Calculated properties

According to DFT-PBE, tetragonal Li₈O₃S (#111) (remark: doubtful: it includes the strain energy of another functional's geometry) has a heat of formation of -1.46 eV/atom.
According to GLLB-SC, InGaPAs (P3m1) (-3% uniaxial strain along [0001]) has a calculated band gap of 0.67 eV.
According to DFT-PBEsol, tetragonal ordered Ta₀.₅Nb₀.₅Co₃ (#123) (remark: doubtful: it includes the strain energy of another functional's geometry) has a heat of formation of -0.20 eV/atom.
According to MACE-MPA-0 (machine-learned potential), rhombohedral Co₂PI (#166) (remark: without LO-TO splitting) has a highest optical phonon frequency at Γ of 255 cm^-1.
According to DFT (LDA), wurtzite CdS (P63mc) (-2.4% uniaxial strain along [11-20]) has a strain energy of 2.333 meV per atom and a uniaxial stress σ (positive in tension) of -1.263 GPa.
At the optB88-vdW level, tetragonal SnTi₂Ba₃O₉ (#123) (at 8 GPa) shows a calculated band gap of 1.85 eV.
According to DFT-r2SCAN, tetragonal ordered Si₀.₅Ge₀.₂₅Sn₀.₂₅ (#115) has a lattice parameter a of 4.080 Å, a c of 5.804 Å, a ρ of 4.253 g cm⁻³ and an average nearest-neighbor distance of 2.474 Å.
At the HSE06@PBE level, a two-dimensional (2D) nanosheet of PbS (lead sulfide) (on the lattice of SnS) shows a calculated band gap of 1.77 eV.
At the PET-MAD-S 1.6 (machine-learned potential) level, monoclinic NbTaSe₃ (#11) (at 6 GPa) shows an atomic volume of 19.3 Å³/atom.
At the GW (G₀W₀@PBE) level, NaLiAg2Se2 (P4mm) shows a calculated band gap of 0.68 eV.
At the DFT-PBEsol level, monoclinic W₂CoMnO₈ (#3) (-0.75% uniaxial strain along [001]) shows a calculated band gap of 0.00 eV.
At the DFT-PBE level, orthorhombic NbVO₄ (#47) (+1% biaxial strain in the (001) plane) shows an electronic DOS in a window of about ±0.4 eV centered on the Fermi energy of 0.530 states/eV per atom, a degree of spin polarisation around EF of 69.39 %, a largest local spin magnetic moment μ_spin of 1.581 μ_B, a strain energy of 2.959 meV per atom and a direction-averaged in-plane stress σip (positive for tension) of 4.556 GPa.